Calculated properties

[r²SCAN+rVV10] elemental bismuth (space group Cmmm, #65): rigidity modulus = 18.1 GPa, Young's modulus = 47.3 GPa, Poisson's ratio (μ) = 0.31, density = 10.2 g/cc, incompressibility K = 38.7 GPa, universal anisotropy factor A_U = 7.1 [lab value: Bi (R-3m): Young's modulus 31.7 GPa (in tension), bulk modulus 31.5 GPa (300 K); Bi (rhombohedral): Poisson's ratio 0.33 (polycrystal, derived from measured elastic moduli); Bi (rhombohedral, R-3m): shear modulus 12.4 GPa, density 9.78 g/cm³ (293 K)]
[r2SCAN] Zr4CNS2 (space group P-3m1, #164): rigidity modulus = 107 GPa, Young's modulus = 266 GPa, Poisson's ratio (μ) = 0.25, density = 6.19 g/cc, incompressibility K = 174 GPa, universal anisotropy factor A_U = 0.16
[r2SCAN] CuTaS2 (space group P6_3mc, #186): rigidity modulus = 66.5 GPa, Young's modulus = 171 GPa, Poisson's ratio (μ) = 0.29, density = 7.91 g/cc, incompressibility K = 134 GPa, universal anisotropy factor A_U = 0.14
[r²SCAN+rVV10] C22H24N2NiO8 (space group P-1, #2): rigidity modulus = 12.1 GPa, Young's modulus = 31.4 GPa, Poisson's ratio (μ) = 0.30, density = 1.71 g/cc, incompressibility K = 17.5 GPa, universal anisotropy factor A_U = 7.9